Simulation summary

- As₄Cd₂Ge in Pnma, orthorhombic, Al_{Ge} defect, 1 in 4: r2SCAN+rVV10+SOC (remark: doubtful: it includes the strain energy of another functional's geometry) ΔE_sub -0.4 eV
- MoReS3Te in Pmn21: r2SCAN+D3(BJ) a-axis lattice constant 3.225 angstrom, b-axis length 5.592 angstrom, lattice parameter c 12.88 angstrom, D_calc 7.233 g cm⁻³, average nearest-neighbor distance ⟨dNN⟩ 2.447 angstrom, avg. interlayer spacing 6.442 angstrom
- intermetallic WRu₃ in I4/mmm, tetragonal: GGA-PBEsol cell volume per atom 14 Å³ per atom
- PbZrF₆ (lead zirconium fluoride) in Cmme, orthorhombic, (1 1 0) surface, 15.6 Å film: sX-LDA calculated min. direct gap 6.617 eV
- CaMg₂Al₂N₄ (calcium magnesium aluminum nitride) in Cm, monoclinic: mBEEF (remark: doubtful: it includes the strain energy of another functional's geometry) ΔHf -1.3 eV/atom
- Sc₄Al₃N₇ (scandium aluminum nitride) in Cm, monoclinic, V_{N}⁰ defect (site 5 of 7), 42-atom cell, from the pure elements: HSE (remark: doubtful: it includes the strain energy of another functional's geometry) energy of formation 4.1 eV
- intermetallic Sc₅PtPd₂ in Fmmm, orthorhombic: LDA density of electronic states g(E) within roughly 0.4 eV on either side of the Fermi level 1.194 states/eV per atom
- (1 0 0)-oriented AsCuSe₂ surface in Pna2₁, orthorhombic, 11.4 Å film: r²SCAN (remark: doubtful: the cell's symmetry or starting geometry may have kept it from a lower structure) average nearest-neighbor distance ⟨dNN⟩ 2.383 angstrom, film thickness t from the outermost nuclear positions 9.677 angstrom, separation of the closest pair of atoms 2.350 angstrom